DFT results

C3 Ge1 Si2 in #156 was studied in HSE06@PBE, where its calculated Eg equals 2.20 eV. Within HSE06@PBE, Pb2BiTaO6 in Amm2 (remark: doubtful: the step to a band edge, which was taken from another method's bands, may not hold here) is found to have a calculated Eg of 2.37 eV. zinc chromite (ZnCr2O4) in #141 ((001) in-plane biaxial strain of +0.75%) was studied in DFT-PBEsol, where its calculated Eg equals 1.21 eV. lanthanum aluminate (LaAlO3) in #140 (under uniaxial strain of +2% in the [001] direction) was studied in PBE0@PBE, where its calculated Eg equals 5.67 eV. As measured, unstrained LaAlO3 (perovskite, R-3c) has a band gap of 5.6 eV. H6 Mg1 Tl2 Zn1 in #225 ((110) in-plane biaxial strain of +2.4%) was studied in GW (G₀W₀@PBE), where its calculated Eg equals 1.64 eV. Hf3 O8 Ti1 in #121 was studied in DFT-PBEsol, where its calculated Eg equals 3.37 eV. Cd3 Hg1 Se4 in #6 was studied in RPBE+D3(BJ), where its calculated Eg equals 0.24 eV. Within revTPSS, tetragonal lanthanum oxychloride is found to have a calculated Eg of 4.22 eV.